Computed values

* Ca3InGa [Cmcm], (001) surface, 10.5 Å film: GGA-PBEsol electron work function 3.12 eV
* PdMnSrAs2 [I-4m2, #119], (1 0 0) slab, film thickness 6.2 Å: HSEsol (remark: doubtful: this k-mesh is coarse for a metal) electron work function 3.87 eV
* AgMgSr6 [I4/mmm, #139], (1 0 0) slab, film thickness 5.7 Å: r²SCAN electron work function 2.49 eV
* Mg2AuAg [Fm-3m], (110) surface, 11.5 Å film: HSE electron work function 4.09 eV
* ZnNi2V [P4/mmm, #123], (1 1 0) slab, film thickness 5.4 Å: r2SCAN+rVV10 electron work function 4.61 eV
* Al2Zn3Pd2 [C2/m, #12], (1 0 0) slab, film thickness 8.7 Å: TASK electron work function 4.34 eV
* Ni2PdCo [P3m1, #156], (11-20) slab, film thickness 5.1 Å: GGA-PBEsol electron work function 4.63 eV
* InVTiC [P63mc, #186], (11-20) slab, film thickness 7.6 Å: N12 electron work function 3.34 eV